With HSE06, we obtain for Heusler GaRu2Ti a mean density of states in a window of roughly ±0.2 eV centred on EF of 0.669 states/eV per atom and an average vF of 3.993 10⁵ m/s. Calculations on the Hf-Mn-Pd-Rh compound HfMnPdRh [F-43m, no. 216] with HSE06 yield a mean density of states in a window of roughly ±0.2 eV centred on EF of 0.519 states/eV per atom, an electron spin polarization in an energy window around EF of 4.38 % and a max. atomic spin moment ms of 4.473 μ_B. With r2SCAN+D3(BJ), we obtain for the Pd-Au-Zn compound PdAu2Zn2 [R-3m, no. 166] (-0.5% biaxial strain in the (0001) plane) a mean density of states in a window of roughly ±0.2 eV centred on EF of 0.203 states/eV per atom, a strain energy of 0.683 meV/atom and an average in-plane normal stress (+ tensile, − compressive) of -1.353 GPa. With r²SCAN, we obtain for the Pd-Cu-Zn compound PdCuZn [I4mm, no. 107] (on the lattice of PdAuZn) a mean density of states in a window of roughly ±0.2 eV centred on EF of 0.298 states/eV per atom and an average vF of 8.474 10⁵ m/s.